Task: estimate the LDA on r²SCAN+rVV10 geometries result for a free-standing (10-10) film of 6 cation layers cut from wurtzite (P63mc) GaN (2×1 cell, bare, doped with 1 In for Ga per 33 Å² cell, dopants in the outermost cation layer) (remark: not checked against measurements).
Answer: solution energy (taking up wurtzite InN and giving off wurtzite GaN) 0.065 eV per In and dopant-induced shift in the vacuum-level step ΔE_vac (dopant side minus far side) -0.44 eV

Task: estimate the r²SCAN+rVV10 result for a slab model of the monoclinic Hf0.5Zr0.5O2 (001) surface (P21/c, free-standing, 6 cation layers) (alternate Hf and Zr planes, 2×1 cell, no passivation, 2 In for Hf and 1 V_O per 53 Å² of cell area, dopants just beneath the outermost cation layer of the face with the lower vacuum level before doping) (remark: not checked against measurements; includes a lasting rearrangement of the host).
Answer: dopant solution energy per In atom, bixbyite In2O3 consumed and monoclinic HfO2 released 0.661 eV per In and doping-induced shift in the vacuum-level offset (high-E_vac side minus low-E_vac side, as assigned before doping) -0.36 eV

Task: estimate the r²SCAN+rVV10 result for an unsupported 6-cation-layer slab model of the rutile (P42/mnm) SnO2 (110) surface (2×1 cell with bare faces: 2 In substituted for Sn, 1 V_O, 43 Å² cell, dopant layer = 2nd cation layer from the surface) (remark: not checked against measurements).
Answer: solution energy (taking up bixbyite In2O3 and giving off rutile SnO2) 1.122 eV per In and dopant-induced shift in the vacuum-level step ΔE_vac (dopant side minus far side) -0.03 eV

Task: estimate the one-shot HSE06 on r²SCAN+rVV10 orbitals and geometries result for a freestanding (10-10)-oriented film of wurtzite AlN (P63mc, 6 cation layers thick) (3×2, bare, 1 In for Al per cell (92 Å²), dopants in the topmost cation layer) (remark: not checked against measurements).
Answer: solution energy (taking up wurtzite InN and giving off wurtzite AlN) -0.070 eV per In